Calculated properties

formula	space group	method	remark	result
ZnIn2GeN4	I-42m	r2SCAN + spin-orbit coupling	The undoped crystal's own electrons and holes change the coefficient by 10 μV/K or more up to 10¹⁹ per cm³ at 900 K, and the second set's often at heavier doping and lower temperature too. Those values hang on the gap, and on giving electrons and holes the same relaxation time. r2SCAN usually makes a gap too narrow. HSE06 gives these bands a gap of 1.54 eV	undoped electrical conductivity over relaxation time at 600 K 0.0041 ×10¹⁸ per Ω m s; undoped electrical conductivity over relaxation time at 900 K 0.096 ×10¹⁸ per Ω m s
lead(IV) oxide	Pnma	r2SCAN + spin-orbit coupling	The undoped crystal's own electrons and holes change the coefficient by 10 μV/K or more up to 10²¹ per cm³ at 300 K, up to 10²¹ at 600 K and up to 10²¹ at 900 K, and the second set's often at heavier doping and lower temperature too. Those values, of which some even have their sign reversed, hang on the overlap, and on giving electrons and holes the same relaxation time. r2SCAN can close a real gap. HSE06 gives these bands a gap of 0.50 eV	undoped electrical conductivity over relaxation time at 300 K 3.2 ×10¹⁸ per Ω m s; undoped electrical conductivity over relaxation time at 600 K 6.4 ×10¹⁸ per Ω m s; undoped electrical conductivity over relaxation time at 900 K 10 ×10¹⁸ per Ω m s
Pd3Bi2S2	C2/m	HSE06 + spin-orbit coupling	-	undoped electrical conductivity normalised by relaxation time τ (third principal axis, 300 K) 110 ×10¹⁸ per Ω m s; undoped electrical conductivity normalised by relaxation time τ (third principal axis, 600 K) 110 ×10¹⁸ per Ω m s; undoped electrical conductivity normalised by relaxation time τ (third principal axis, 900 K) 110 ×10¹⁸ per Ω m s
BaAlSiH	P3m1	HSE06 + spin-orbit coupling	-	intrinsic σ/τ along the a axis at 600 K 0.00017 ×10¹⁸ per Ω m s; intrinsic σ/τ along the a axis at 900 K 0.015 ×10¹⁸ per Ω m s; c-axis electrical conductivity per relaxation time σ/τ of the undoped material at 600 K 5.6e-05 ×10¹⁸ per Ω m s; c-axis electrical conductivity per relaxation time σ/τ of the undoped material at 900 K 0.0053 ×10¹⁸ per Ω m s